DFT results

When the metathesis reaction SiH$_2$ClCH$_3$ + AlH$_3$ → SiH$_3$Cl + AlH$_2$(CH$_3$) in the gas phase is calculated with PW6B95-D3(BJ)//ωB97X-D3(BJ) (remark: not checked against measurements), the activation enthalpy at 298 K (from separated reactants, singlet path) is 66.3 kJ/mol. We ran DFT (r2SCAN) on Re on the Ga site ($\mathrm{Re_{Ga}}$) in Al$_7$GaN$_8$ (space group #8) (alloy with ordered site occupancies) and found that its distance from the Re atom to its nearest neighbour, N (charge +1) is 1.95 Å, its displacement of the Re atom from the lattice site (charge +1) is 0.27 Å, its distance from the Re atom to its nearest neighbour, N (charge 0) is 2.02 Å, its displacement of the Re atom from the lattice site (charge 0) is 0.42 Å, its distance from the Re atom to its nearest neighbour, N (charge -1) is 2.08 Å and its displacement of the Re atom from the lattice site (charge -1) is 0.16 Å.